crystal  space group  system  functional  remark  result
Au5Ag4Al  P4/mmm  (110) surface, 4.2 Å film  HSE06  -  vacuum work function 4.63 eV
stannite Cu2HgGeTe4  I-42m  (100) surface, 6.1 Å film  PBEsol  -  γ_surf 0.52 J m⁻²
PtPd6Ag  Fm-3m, No. 225  Cd-on-Pd substitution, 1 in every 24 substituted  HSE06  -  density of states within about 0.4 eV of the Fermi energy 0.876 states/eV per atom
RbHS  P21/m  -  HSE06  -  average volume per atom 27.2 Å³ per atom
CsInF3  R-3, No. 148  O-on-F substitution, 1 in every 18 substituted  r2SCAN  -  computed width of the largest electronic gap close to EF 1.391 eV; computed ε(lowest unoccupied) − ε(highest occupied) 0.000 eV
CaNi4Ge6(001)  I-42m, No. 121  8.7 Å slab  r²SCAN+rVV10  -  vacuum work function 4.58 eV
Hf3Mn2Pd(110)  P4/mmm, No. 123  9.0 Å slab  AM05  -  vacuum work function 3.50 eV
V3W  P4/mmm, No. 123  -  r²SCAN+SOC  -  density of states within about 0.4 eV of the Fermi energy 1.300 states/eV per atom
MgIrRhAl  F-43m  -  r²SCAN+SOC  doubtful: it includes the strain energy of another functional's geometry  E_f -0.81 eV/atom
IrPt(100)  P4/nmm, No. 129  8.2 Å slab  HISS+SOC  doubtful: it includes the strain energy of another functional's geometry  γ_surf 2.78 J m⁻²
Nb2V3Al  P63/mmc  -  r²SCAN+rVV10  -  average volume per atom 15.1 Å³ per atom
Ca3Ta3WN8  R-3m, No. 166  Cl-on-N substitution (6-fold site), 1 in every 16 substituted  HSE06  doubtful: the average over energy may be far from the value at the Fermi level itself, and can even change the other way  density of states within about 0.4 eV of the Fermi energy 0.307 states/eV per atom
Ti3AuH3  Pm-3n, No. 223  Sb-on-Au substitution, 1 in every 4 substituted  PBEsol+SOC  -  substitution energy E_sub 0.10 eV
Sr2PdAg(110)  Fm-3m, No. 225  13.2 Å slab  PBEsol  -  vacuum work function 2.54 eV
ScCo2In  P4/mmm, No. 123  neutral Sc-on-In antisite, 32-atom supercell, referenced to the pure elements  r2SCAN  -  energy of formation -0.51 eV
A15 Ta3Sn  -  Ca-on-Sn substitution, 1 in every 8 substituted  HSE06  -  density of states within about 0.4 eV of the Fermi energy 0.705 states/eV per atom